DFT results

Q: What does PBEsol give for Rb2AgIrCl6 (space group I4/m)?
A: The theoretical density is 4.619 g/cm^3, the average nearest-neighbor distance is 2.560 Å, the a-axis length is 6.864 Å, the unit-cell parameter c is 10.44 Å and the Ag-site bond length averaged over the 6 nearest neighbours is 2.681 Å.

Q: What does r2SCAN give for Cd3SnTe4 (space group I-42m)?
A: The theoretical density is 5.289 g/cm^3, the average nearest-neighbor distance is 2.879 Å, the a-axis length is 6.728 Å, the unit-cell parameter c is 13.40 Å and the Te-site bond length averaged over the 4 nearest neighbours is 2.913 Å.

Q: What does r2SCAN give for Li2CdSnSe2Te2 (space group C2)?
A: The theoretical density is 4.653 g/cm^3, the average nearest-neighbor distance is 2.609 Å, the a-axis length is 13.77 Å, the cell length b is 6.165 Å, the unit-cell parameter c is 6.138 Å and the cell angle beta (conventional cell) is 115.6 deg.

Q: What does r2SCAN give for V4WRu (space group P4/mmm)?
A: The theoretical density is 9.935 g/cm^3, the average nearest-neighbor distance is 2.598 Å, the a-axis length is 3.000 Å, the unit-cell parameter c is 9.077 Å and the V-site bond length averaged over the 14 nearest neighbours is 2.777 Å.

Q: What does PBEsol give for Sr2Ag2HfSe5 (space group C2/m)?
A: The theoretical density is 6.602 g/cm^3, the average nearest-neighbor distance is 2.718 Å, the a-axis length is 13.15 Å, the cell length b is 4.005 Å, the unit-cell parameter c is 10.54 Å and the cell angle beta (conventional cell) is 119.0 deg.

Task: estimate the PBEsol result for LuSH (space group P6_3/mmc).
Answer: theoretical density 8.472 g/cm^3, average nearest-neighbor distance 2.309 Å, a-axis length 3.611 Å, unit-cell parameter c 7.222 Å and Lu-site bond length averaged over the 3 nearest neighbours 2.085 Å

Q: What does r2SCAN give for Nb4B2SnTe (space group P-6m2)?
A: The theoretical density is 7.965 g/cm^3, the average nearest-neighbor distance is 2.441 Å, the a-axis length is 3.419 Å, the unit-cell parameter c is 13.17 Å and the Te-site bond length averaged over the 6 nearest neighbours is 2.856 Å.

Q: What does r2SCAN give for V2CuCS2 (space group P3m1)?
A: The theoretical density is 5.261 g/cm^3, the average nearest-neighbor distance is 2.155 Å, the a-axis length is 3.171 Å, the unit-cell parameter c is 8.753 Å and the average distance from the V site to its first coordination shell is 2.189 Å.

Task: estimate the r2SCAN result for Cd7Sn (space group Fm-3m).
Answer: theoretical density 8.351 g/cm^3, average nearest-neighbor distance 3.169 Å, a-axis length 8.964 Å and Cd-site bond length averaged over the 12 nearest neighbours 3.169 Å

Q: What does r2SCAN give for La6Ti3O2 (space group I4/mmm)?
A: The theoretical density is 5.685 g/cm^3, the average nearest-neighbor distance is 2.541 Å, the a-axis length is 5.273 Å, the unit-cell parameter c is 21.20 Å and the average distance from the Ti site to its first coordination shell is 3.170 Å.

Q: What does r2SCAN give for MgFeO2 (space group I4_1/amd)?
A: The theoretical density is 4.889 g/cm^3, the average nearest-neighbor distance is 2.073 Å, the a-axis length is 4.219 Å, the unit-cell parameter c is 8.558 Å and the Fe-site bond length averaged over the 6 nearest neighbours is 2.147 Å.

Q: What does r2SCAN give for NaCoF6 (space group R-3) (remark: doubtful: two programs disagree under PBEsol)?
A: The theoretical density is 3.207 g/cm^3, the a-axis length is 4.995 Å and the unit-cell parameter c is 14.09 Å.

Task: estimate the PBEsol result for C3Si7 (space group R3m).
Answer: theoretical density 2.941 g/cm^3, average nearest-neighbor distance 1.996 Å, a-axis length 3.046 Å, unit-cell parameter c 49.03 Å and C-site bond length averaged over the 4 nearest neighbours 1.835 Å

Task: estimate the r2SCAN result for CsBrI2 (space group R-3m).
Answer: theoretical density 4.193 g/cm^3, average nearest-neighbor distance 3.047 Å, a-axis length 6.938 Å, unit-cell parameter c 13.30 Å and average distance from the I site to its first coordination shell 2.769 Å

Q: What does r2SCAN+D3(BJ) give for Sn3S2Se2Te2 (space group P3m1)?
A: The theoretical density is 5.666 g/cm^3, the average nearest-neighbor distance is 2.722 Å, the a-axis length is 3.857 Å, the unit-cell parameter c is 18.96 Å and the Sn-site bond length averaged over the 6 nearest neighbours is 2.750 Å.

Task: estimate the r2SCAN result for Cu8PdPt (space group P4/m).
Answer: theoretical density 10.96 g/cm^3, average nearest-neighbor distance 2.532 Å, a-axis length 5.761 Å, unit-cell parameter c 3.696 Å and Cu-site bond length averaged over the 12 nearest neighbours 2.586 Å